First-principles data

* •Ga≡N3 defect near the interface of SiO2 on polar-face Al0.25Ga0.75N, 0.6 Å into the Al0.25Ga0.75N from interface 1, the metal face, (0001), of Al0.25Ga0.75N against SiO2, total charge 0, reaction: among the atoms of Ga-Cl + H2O, a step that breaks Al-Cl and forms Al-O: HISS (remark: one path at one site in one model; the reactants have a lower arrangement; not checked against measurements) E(initial) w.r.t. isolated passivated site (q = 0) + gas-phase H2O 0.11 eV
* a Si dangling bond (backed by two Si and one O) near the interface of Al2O3 on Si(001), 0.6 Å into the Si from interface 2, the lower (001) face of Si against Al2O3, total charge 0, reaction: Si-H + H2O → Si-OH + H2: RPBE (remark: one path at one site in one model; not checked against measurements) E(initial) w.r.t. isolated passivated site (q = 0) + gas-phase H2O 0.04 eV, ETS − [E(neutral passivated site) + E(H2O, gas)] 1.20 eV, E_final − [E(isolated neutral passivated site) + E(H2O, gas)] -0.18 eV
* a Ge dangling bond (backed by two Si and one Ge) near the interface of SiO2 on relaxed Si0.5Ge0.5(001), 0.5 Å into the Si0.5Ge0.5 from interface 2, total charge 0, reaction: Ge-H + H2O → Ge-OH + H2: HISS (remark: one path at one site in one model; not checked against measurements) E(initial) w.r.t. isolated passivated site (q = 0) + gas-phase H2O -0.10 eV, ETS − [E(neutral passivated site) + E(H2O, gas)] 2.34 eV
* O₂Si-back-bonded Si dangling bond near the SiO2/Si(110) interface, 1.4 Å into the amorphous SiO2 from interface 1, total charge 0, reaction: Si-Cl + H2O → Si-OH + HCl: HISS (remark: one path at one site in one model; not checked against measurements) E(initial) w.r.t. isolated passivated site (q = 0) + gas-phase H2O -0.16 eV, E_final − [E(isolated neutral passivated site) + E(H2O, gas)] -0.16 eV